DFT results

With r2SCAN+rVV10, we obtain for Mo2Cl3F3 (space group Cmcm) an atomic volume of 19.5 Å³ per atom.